ordered Sn0.5Ge0.5S2 (No. 4) / rev-vdW-DF2 / hole mass (harmonic mean over directions): 1.222 m_e / energy of mixing from SnS2 and GeS2 in the P21 structure: -17.10 meV/atom
TlZnF3 (Pm-3m) / mBJ / hole mass (harmonic mean over directions): 1.944 m_e
InAlSSe (No. 6) / rev-vdW-DF2 / hole mass (harmonic mean over directions): 0.321 m_e
InGa3Al2N6 (No. 25) / GGA-PBEsol / hole mass (harmonic mean over directions): 0.870 m_e / shear modulus (Hill average): 97.20 GPa / Young's modulus (Hill average): 247.3 GPa / Poisson's ratio (Hill average): 0.272 / Vickers hardness (empirical estimate): 14.68 GPa
Zn4TaNbN6 (C2) / GGA-PBEsol (remark: doubtful) / hole mass (harmonic mean over directions): 0.683 m_e
Pb3Cd2S3Te2 (R3m) / r²SCAN / hole mass (harmonic mean over directions): 0.511 m_e
Hg3MoN4 (Pmn21) / optB86b-vdW / hole mass (harmonic mean over directions): 1.269 m_e
Nb2Ru3Sn2 (No. 160) / mBEEF / hole mass (harmonic mean over directions): 0.834 m_e
La6N2O2Se3S (No. 8) / r²SCAN (remark: doubtful) / hole mass (harmonic mean over directions): 1.535 m_e
In5Ga2P5As2 (No. 160) / r²SCAN / hole mass (harmonic mean over directions): 0.181 m_e
NaLiS (No. 216) / DFT-LDA (remark: doubtful) / hole mass (harmonic mean over directions): 0.849 m_e
Si3GeS4Se4 (No. 1) / r2SCAN+D3(BJ) (remark: doubtful) / hole mass (harmonic mean over directions): 1.896 m_e
Li3BiSe3S (No. 8) / GGA-PBEsol / hole mass (harmonic mean over directions): 0.678 m_e / shear modulus (Hill average): 7.34 GPa / Young's modulus (Hill average): 20.05 GPa / Poisson's ratio (Hill average): 0.365 / longitudinal speed of sound in a polycrystal: 2.846 km/s
CdZn5Se2Te4 (No. 156) / MVS / hole mass (harmonic mean over directions): 0.391 m_e
ordered Ba0.25Sr0.75S (No. 123) / rSCAN / hole mass (harmonic mean over directions): 0.574 m_e
FeTaO4 (iron orthotantalate) (No. 22) / GGA-PBEsol (remark: doubtful) / hole mass (harmonic mean over directions): 1.367 m_e
GeBi2S4 (No. 166) / rVV10 / hole mass (harmonic mean over directions): 0.379 m_e / shear modulus (Hill average): 25.27 GPa / Young's modulus (Hill average): 63.03 GPa / elastic constant C11: 96.65 GPa / elastic constant C12: 27.25 GPa
NaCdTeI (No. 160) / DFT-LDA (remark: doubtful) / hole mass (harmonic mean over directions): 0.405 m_e
HgBe3STe3 (No. 38) / r²SCAN / hole mass (harmonic mean over directions): 0.266 m_e
Sr4PbS5 (I4/mmm) / rSCAN / hole mass (harmonic mean over directions): 0.263 m_e
CaZrH6 (No. 225) / TASK / hole mass (harmonic mean over directions): 1.100 m_e
LaZrSbO6 (No. 149) / r²SCAN (remark: doubtful) / hole mass (harmonic mean over directions): 2.117 m_e
BaMg2S3 (P-3m1) / optB88-vdW / hole mass (harmonic mean over directions): 0.456 m_e
K2ThSnS4 (No. 10) / HLE17 (remark: doubtful) / hole mass (harmonic mean over directions): 0.911 m_e